{"formula": "Bi2O2Te", "sg": "I4/mmm", "case": "(101) surface, 3.8 Å film", "xc": "DFT (PBEsol)", "electron affinity [eV]": 3.78}
{"formula": "H₂KNa(110) surface", "sg": "P4/mmm", "case": "10.3 Å film", "xc": "DFT-LDA", "electron affinity [eV]": 1.35}
{"formula": "Pb₂SSe(100) surface", "sg": "P4/nmm", "case": "4.3 Å film", "xc": "r2SCAN meta-GGA", "electron affinity [eV]": 3.08}
{"formula": "Hf₃Se₈Zr", "sg": "P2/m", "case": "sheet, 1 layer", "xc": "PBE+D3(BJ)", "electron affinity [eV]": 5.03}